Calculated properties

Calculations on K substituting for La (site 1 of 2) in cubic La2O3 [Ia-3] (1 in 16) with HSE06 (remark: doubtful: it includes the strain energy of another functional's geometry) yield a substitution energy of 10.40 eV. With r²SCAN+rVV10, we obtain for Ta substituting for Sr in Sr2Pd3 [C2/c] (1 in 12) (remark: doubtful: it includes the strain energy of another functional's geometry) a substitution energy of 3.16 eV. Calculations on a magnesium-on-indium substitution (Mg_In) in InZnAg5 [P4/mmm] (substituted fraction x = 1/4) with HSE06 (remark: doubtful: it includes the strain energy of another functional's geometry) yield a substitution energy of -0.36 eV. With HSE06, we obtain for Sn substituting for Al in Au5Al2 [P-1] (1 in 8) a substitution energy of 0.68 eV. With OFR2, we obtain for an antimony-on-titanium substitution (Sb_Ti) in AlTi2N [P63/mmc] (substituted fraction x = 1/16) (remark: doubtful: it includes the strain energy of another functional's geometry) a substitution energy of 4.57 eV. With r2SCAN, we obtain for a copper-on-molybdenum substitution (Cu_Mo) in A15 SnMo3 (substituted fraction x = 1/24) a substitution energy of 1.31 eV. Calculations on Al substituting for Mg in MgV2O4 [Imma] (1 in 4) with PBEsol yield a substitution energy of 0.28 eV. With r²SCAN+SOC, we obtain for a substitutional copper dopant (Cu_W) (12-fold site) in W (tungsten) [Pm-3n] (substituted fraction x = 1/32) a substitution energy of 1.13 eV. Calculations on In substituting for Ga (site 1 of 3) in Sr2Au3Ga4Sb [C222] (1 in 12) with r2SCAN yield a substitution energy of 0.06 eV. With HSE06, we obtain for a manganese-on-iridium substitution (Mn_Ir) in IrTi3O [Cmcm] (substituted fraction x = 1/6) a substitution energy of 3.11 eV. With HSE06, we obtain for a nickel-on-cobalt substitution (Ni_Co) in Zn3Co2Hf3 [P31m] (substituted fraction x = 1/6) a substitution energy of -0.66 eV. Calculations on a tungsten-on-scandium substitution (W_Sc) (3-fold site) in Sc3C2Sb [P63/mmc] (substituted fraction x = 1/18) with optB88-vdW (remark: doubtful: it includes the strain energy of another functional's geometry) yield a substitution energy of -0.12 eV. Calculations on a lead-on-indium substitution (Pb_In) in Ga2InAs3 [P1] (substituted fraction x = 1/6) with LAK (remark: doubtful: it includes the strain energy of another functional's geometry) yield a substitution energy of 1.50 eV. With r²SCAN+SOC, we obtain for a zirconium-on-yttrium substitution (Zr_Y) in Cu4Y [Fmmm] (substituted fraction x = 1/6) (remark: doubtful: it includes the strain energy of another functional's geometry) a substitution energy of 0.31 eV. Calculations on Mg substituting for Sc in rock-salt ScS [Fm-3m] (1 in 16) with vdW-DF3-opt2 (remark: doubtful: it includes the strain energy of another functional's geometry) yield a substitution energy of 1.15 eV. Calculations on a bromine-on-tellurium substitution (Br_Te) (site 2 of 5) in Cd2Pb5Se2Te5 [Cm] (substituted fraction x = 1/15) with WC (remark: doubtful: it includes the strain energy of another functional's geometry) yield a substitution energy of -0.60 eV. Calculations on a copper-on-manganese substitution (Cu_Mn) in Ga2Co2Ir2FeMn [P-4m2] (substituted fraction x = 1/4) with PBEsol yield a substitution energy of 0.79 eV. Calculations on Sn substituting for Ga in InGa2AlSb4 [P-42m] (1 in 8) with LDA (remark: doubtful: it includes the strain energy of another functional's geometry) yield a substitution energy of 0.89 eV. Calculations on a platinum-on-iridium substitution (Pt_Ir) in AuIr2Ti2 [P4/mbm] (substituted fraction x = 1/12) with HSE06 (remark: doubtful: it includes the strain energy of another functional's geometry) yield a substitution energy of -0.39 eV. Calculations on a barium-on-potassium substitution (Ba_K) (next to 3 Bi and 6 K) in BiK2Rb [P-6m2] (substituted fraction x = 1/12) with HSE06 (remark: doubtful: it includes the strain energy of another functional's geometry) yield a substitution energy of -0.35 eV. With HSE06, we obtain for a vanadium-on-tantalum substitution in TaTi5 [P-62m] (substituted fraction x = 1/6) a substitution energy of 0.22 eV. With HSE06, we obtain for P substituting for O (site 2 of 3) in SrTa4O11 [P6322] (1 in 22) a substitution energy of 6.79 eV. With PET-OMat-S (machine-learned potential), we obtain for an iron-on-hafnium substitution (Fe_Hf) (13-fold site) in Hf3Te2 [I4/mmm] (substituted fraction x = 1/15) (remark: doubtful: it includes the strain energy of another functional's geometry) a substitution energy of 1.63 eV. With OFR2, we obtain for a tantalum-on-niobium substitution (Ta_Nb) in NbHf2S3Te3 [P3m1] (substituted fraction x = 1/4) (remark: doubtful: it includes the strain energy of another functional's geometry) a substitution energy of 0.19 eV. Calculations on a gallium-on-boron substitution (Ga_B) in Al3B2As5 [I-4m2] (substituted fraction x = 1/10) with HSE06 (remark: doubtful: it includes the strain energy of another functional's geometry) yield a substitution energy of -1.48 eV. With GAM, we obtain for a niobium-on-tantalum substitution (Nb_Ta) in TaO2F (tantalum dioxyfluoride) [Imma] (substituted fraction x = 1/8) (remark: doubtful: it includes the strain energy of another functional's geometry) a substitution energy of 0.55 eV. With LDA, we obtain for a vanadium-on-titanium substitution in NiAs-type titanium monoselenide (substituted fraction x = 1/18) (remark: doubtful: it includes the strain energy of another functional's geometry) a substitution energy of 1.42 eV. Calculations on a zirconium-on-hafnium substitution (Zr_Hf) in AlB2-type hafnium diboride [P6/mmm] (substituted fraction x = 1/8) with HSE06 yield a substitution energy of -0.09 eV. Calculations on a rhodium-on-scandium substitution (Rh_Sc) in rock-salt scandium monoselenide (substituted fraction x = 1/16) with r²SCAN+rVV10 (remark: doubtful: it includes the strain energy of another functional's geometry) yield a substitution energy of 1.48 eV. With PET-OMat-S+D3(BJ) (machine-learned potential), we obtain for a tellurium-on-iodine substitution (Te_I) (site 2 of 5) in CdI2 (cadmium iodide) [P-3m1] (substituted fraction x = 1/30) a substitution energy of 1.97 eV. With HSE06, we obtain for a phosphorus-on-selenium substitution (P_Se) (site 1 of 4) in Zn5CdS2Se4 [P3m1] (substituted fraction x = 1/12) (remark: doubtful: it includes the strain energy of another functional's geometry) a substitution energy of 2.61 eV. With vdW-DF-cx, we obtain for a copper-on-titanium substitution (Cu_Ti) (15-fold site) in Ti5Ge3 [P63/mcm] (substituted fraction x = 1/20) (remark: doubtful: it includes the strain energy of another functional's geometry) a substitution energy of 1.82 eV.